Computed values

bare AlN(10$\bar{1}$0) surface, ordered monolayer of the sulfonic acid C10H5F17O3S (R-SO3H → RSO3* + H*, R = 1H,1H,2H,2H-perfluorodecyl, H* on a surface anion), packing density 2.59 molecules/nm², 2 per supercell; rev-vdW-DF2 (remark: not checked against measurements); ΔE$_{rxn}$ per molecule (vs uncoated surface + gas, negative if favourable) -5.54 eV; energy change per unit area on reaction of the gas with the uncoated surface (negative if energy is released) -14.4 eV/nm²